ZrNiSi (Imm2), Nb substituting for Zr (site 1 of 2), 1 in 8; DFT (r2SCAN); lattice constant a: 3.919 angstrom; b-axis lattice constant: 6.591 angstrom; lattice parameter c: 6.856 angstrom; average bond length at the dopant site (12 nearest neighbors): 2.819 angstrom; relative change in mean atomic volume: -1.561 %
TaRh3, (111)-oriented film, approx. thickness 11 Å, Zn instead of the outermost Rh; hybrid DFT (HSE06); calculated energy band gap: 0.0 eV
TaTe2 (R3m, No. 160), isolated sheet, 1L nanosheet; HSE06+D3(BJ) (remark: doubtful: it includes the strain energy of another functional's geometry); formation enthalpy: -0.2 eV per atom
Pt2Ni (I4_1/amd, No. 141), (001) face, film thickness 11.4 Å; r2SCAN+rVV10; magnetic moment: 0.6 μ_B/atom
AgBiF4 (I4_1md, No. 109), Sn substituting for Bi, sublattice concentration 1/4; DFT (r2SCAN); substitution energy: 0.5 eV
WRh3 (I4/mmm, No. 139), (100) face, film thickness 9.5 Å; r2SCAN+SOC (remark: doubtful: it includes the strain energy of another functional's geometry); γ_surf: 2.9 J/m²
delafossite CuInO2, Zr substituting for In, sublattice concentration 1/7; hybrid DFT (HSE06); calculated largest spacing between adjacent energy levels near the Fermi level: 1.568 eV; calculated energy of the lowest unoccupied state relative to the highest occupied state: 0.000 eV
Mg2Sc2MnS6 (C2/m, No. 12); optPBE-vdW; maximum spin magnetic moment on a single atom: 4.277 μ_B
TaW3 (Immm), (010) surface, 6.7 Å film; WC (remark: doubtful); density of electronic states g(E) within roughly 0.2 eV on either side of the Fermi level: 0.929 states/eV per atom
Cs2KInF4 (Cm, No. 8); DFT (PBEsol); me*: 0.70 m_0
ZrFe6P4 (P-6m2, No. 187); DFT (LDA); density of electronic states g(E) within roughly 0.4 eV on either side of the Fermi level: 0.756 states/eV per atom
HfNb2Ge (Cmcm); hybrid DFT (HSE06); calculated energy band gap: 0.0 eV
Mg4IrNiIn2 (P-6m2, No. 187), Al substituting for Mg (next to 3 In, 3 Ir, 4 Mg and 1 Ni), x_Al = 25%; hybrid DFT (HSE06); density of electronic states g(E) within roughly 0.4 eV on either side of the Fermi level: 0.307 states/eV per atom
Nb2MoWO10 (P-4m2); WC; formation enthalpy: -2.4 eV per atom
NaHS (R3m, No. 160), (11-20) face, film thickness 19.9 Å; r2SCAN+D4; ionization potential: 5.7 eV
CaMoO4 (C2/m), Bi substituting for Ca (site 1 of 2), 1 in 4; DFT (PBEsol); lattice constant a: 10.55 angstrom; b-axis lattice constant: 10.47 angstrom; lattice parameter c: 7.377 angstrom; average bond length at the dopant site (6 nearest neighbors): 2.594 angstrom; relative change in mean atomic volume: 1.096 %